Y6GaTe5 (C2/m, #12), neutral V_Y (site 1 of 2), 36-site supercell, all Δμ = 0 relative to the elemental phases by DFT (PBEsol) → defect formation enthalpy ΔH_f 1.8 eV
WTiSi2C4 (P3m1) by PET-MAD-S 1.6 (machine-learned potential) → cell volume per atom 12 Å³/atom
body-centered cubic V, Na_V, site fraction 1/32 by DFT-LDA → D(E) averaged from about 0.4 eV below to about 0.4 eV above E_F 1.554 states/eV per atom
Ca2WO5 (C2, #5), Cd_Ca, site fraction 1/8 by r2SCAN meta-GGA → unit-cell parameter a 10.66 Å, b lattice parameter 4.175 Å, c-axis length 6.506 Å, avg. dopant–NN distance (5 neighbors) 2.282 Å, ΔV/V (per-atom volumes) -0.474 %
CrCuAl (P4/nmm, #129) by r²SCAN+rVV10 → D(E) averaged from about 0.2 eV below to about 0.2 eV above E_F 0.348 states/eV per atom
Sc4Ru3Si, thin film exposing the (110) face, approximately 9 Å thick, indexed in the ordered unit cell, with Ir on the outermost Ru sites by r2SCAN meta-GGA (remark: doubtful) → D(E) averaged from about 0.2 eV below to about 0.2 eV above E_F 0.653 states/eV per atom
Mg3La3PdAu2 (P31m, #157), neutral La_Mg, 54-site supercell, all Δμ = 0 relative to the elemental phases by r2SCAN meta-GGA → defect formation enthalpy ΔH_f 0.6 eV
Zr2PtPdGa2 (P-6m2), (11-20) surface, 6.7 Å film by r2SCAN meta-GGA → mean nearest-neighbor separation 2.657 Å, vertical distance between the film's topmost and bottommost nuclei 4.965 Å, smallest interatomic separation 2.531 Å
CoSb2-type RhP2 by HSE06 hybrid DFT → cell volume per atom 15 Å³/atom
Au5Ga2Ge2 (110) (C2/m, #12), 10.5 Å thick layer by r²SCAN+SOC → electron work function 4.6 eV
CaCu9Cd2 (100) (P4/mbm, #127), 8.3 Å thick layer by HSE06 hybrid DFT → D(E) averaged from about 0.2 eV below to about 0.2 eV above E_F 0.278 states/eV per atom
FePtNi2 (100) (I-4m2, #119), 3.6 Å thick layer by DFT (PBEsol) → magnetic moment per atom 1.2 μB/atom
Ga2AlP2Sb (Cm), (010) surface, 6.0 Å film by GW (G₀W₀@r²SCAN) → calculated minimum direct band gap 1.745 eV
Zr2ZnAl (I4/mmm), (100) surface, 10.7 Å film by PET-OMat-S (machine-learned potential) → surface energy γ 1.4 J/m2
LaIr4B4 (P4_2/n, #86), Al_B, site fraction 1/16 by DFT (PBEsol) → ΔE_sub 0.7 eV
PtPd8 (001) (I4/mmm, #139), 7.8 Å thick layer by HSE06 hybrid DFT (remark: doubtful: it includes the strain energy of another functional's geometry) → surface energy γ 1.5 J/m2